Calculations on Ba2Cu7As6O24 (P-1, #2) with r2SCAN+U yield a calculated density of 5.13 g/cm^3 and a formation energy with respect to competing phases of -3 meV per atom.
Calculations on TiTe5 (Cmcm, #63) with rev-vdW-DF2 yield a calculated density of 6.03 g/cm^3, a formation energy with respect to competing phases of 9 meV per atom and an electronic density of states at the Fermi level N(EF) of 0.21 per eV per atom.
Calculations on TiNbCu (P4/nmm) with r²SCAN yield a calculated density of 7.33 g/cm^3, a formation energy with respect to competing phases of 21 meV per atom, an energy of cohesion of 5.08 eV per atom and an electronic density of states at the Fermi level N(EF) of 0.88 per eV per atom.
With r²SCAN, we obtain for Mg3BN3 (P6_3cm, #185) a calculated density of 2.41 g/cm^3, a formation energy with respect to competing phases of 16 meV per atom and an energy of cohesion of 4.71 eV per atom. Experiment gives Mg3BN3 (hexagonal, Mg3BN3(I), low-pressure phase, P63/mmc) a density of 2.4 g/cm³ (calculated from lattice parameters).
With r²SCAN, we obtain for HfGd2O5 (Cmcm, #63) a calculated density of 7.42 g/cm^3, a formation energy with respect to competing phases of 55 meV per atom and an energy of cohesion of 7.30 eV per atom.
Calculations on Al3Ba2Si (Pmm2, #25) with r²SCAN yield a calculated density of 3.57 g/cm^3, a formation energy with respect to competing phases of 16 meV per atom, an energy of cohesion of 3.62 eV per atom and an electronic density of states at the Fermi level N(EF) of 0.52 per eV per atom.
With r2SCAN+rVV10, we obtain for ordered ZnSe0.8S0.2 (R3m, #160) a calculated density of 5.13 g/cm^3, a formation energy with respect to competing phases of 8 meV per atom and an energy of cohesion of 3.07 eV per atom.
Calculations on Sn2CaO3 (Pnma, #62) with r2SCAN+rVV10 yield a calculated density of 5.03 g/cm^3, a formation energy with respect to competing phases of 114 meV per atom and an energy of cohesion of 4.98 eV per atom.